Ca2NiZn2P3 (P63/mmc) / DFT (r2SCAN) / theoretical electronic band gap 0.00 eV
BeInAlSiS6 (P31) / DFT (r2SCAN) / theoretical electronic band gap 2.81 eV
AgSbSe2 (R-3m) / hybrid DFT (HSE06) / theoretical electronic band gap 0.22 eV [measured: AgSbSe2 (Fm-3m): band gap = 0.58 eV (298 K)]
ordered Zr0.5Ti0.5Mn (Fm-3m) / DFT (r2SCAN) / theoretical electronic band gap 0.00 eV
Co2MnO5(OH) (Pmn21) / hybrid DFT (HSE06) / theoretical electronic band gap 1.33 eV
Ca2SnS4 (I-42d) / DD-r²SCANH with spin-orbit coupling / theoretical electronic band gap 3.83 eV [measured: Ca2SnS4 (orthorhombic): band gap = 2.32 eV]
Ni2WO5 (P4mm) / r²SCAN+U / theoretical electronic band gap 0.00 eV
Ca3CuOsO6 (R-3c) / hybrid DFT (HSE06) / theoretical electronic band gap 2.14 eV
MoZn3 (Pm-3m) / DFT (r2SCAN) / theoretical electronic band gap 0.00 eV
Li4ZrO3(O2) (C2/m) / hybrid DFT (HSE06) / theoretical electronic band gap 4.61 eV
PbMoO4 (P2/c) / hybrid DFT (HSE06) / theoretical electronic band gap 2.86 eV
YMgScZrO6 (R3) / DFT (r2SCAN) / theoretical electronic band gap 5.19 eV
SiTeI2 (Pna21) / hybrid DFT (HSE06) / theoretical electronic band gap 3.07 eV
Sc2GaTiO6 (P31m) / r²SCAN+U / theoretical electronic band gap 0.00 eV
Al2TaO5 (P3) / DFT (r2SCAN) / theoretical electronic band gap 1.63 eV
ZnGa2GeAs4 (I-42m) / hybrid DFT (HSE06) / theoretical electronic band gap 1.18 eV